Computed values

Within r²SCAN+rVV10, the etch step (*Ge)2(*GeCl)GeCl + H2O(g) → (*Ge)2(*GeCl)Ge(OH) + HCl(g) (H2O replacing Cl) on Cl-terminated Ge(100)-(2×1) (one Cl per dimer atom) (supercell cross-section 1.28 nm²) is found to have a r(Ge–O) (newly formed bond, product) of 1.78 angstrom.